According to hybrid DFT (HSE06), Ba1 Pb4 S6 Sn1 in C2/m has an E_form of -0.82 eV per atom.
According to DFT (PBEsol), Ni5 Sb1 Ti1 in P4/mmm has an E_form of -0.29 eV per atom.
According to DFT-LDA, C3 Nb5 Ti1 in R3 (remark: doubtful: it includes the strain energy of another functional's geometry) has an E_form of -0.54 eV per atom.
At the DFT (r2SCAN) level, Cd1 O1 Sc2 in R3m shows an E_form of -1.66 eV per atom.